Simulation summary

polar Pca2₁ ZrO2 containing Ba on 3.12% of cation sites together with compensating O-site vacancies on 1.56% of O sites, (001) film, in-plane biaxial strain +2%, a single quasi-random Zr31BaO63 configuration
functional: r2SCAN+rVV10
mean Bader net atomic charge on barium: 1.54 e
mean Bader net atomic charge on zirconium: 2.69 e
mean Bader net atomic charge on oxygen: -1.35 e

polar orthorhombic (Pca21) HfO2 with Ba on 3.12% of the cation sites and compensating vacancies on 1.56% of the O sites, clamped to the polar phase's (001) plane at -2% biaxial strain, in its own lowest orientation, one quasi-random Hf31BaO63 cell
functional: r2SCAN+rVV10
mean Bader net atomic charge on barium: 1.53 e
mean Bader net atomic charge on hafnium: 2.72 e
mean Bader net atomic charge on oxygen: -1.36 e